Computed values

We ran r2SCAN+U+rVV10 shifted to the HSE06 gap on Hg3VSe2F6 in C2/m and found that its direct absorption onset at α = 1 μm⁻¹ is 4.60 eV, its theoretical offset of the absorption onset above the band gap is 1.41 eV, its direct absorption onset at α = 10 μm⁻¹ is 5.04 eV, its direct contribution to the absorption coefficient at 589 nm is 0.00 per μm and its ideal solar cell efficiency for a 0.5 μm thick absorber with direct absorption only is 0.6 %.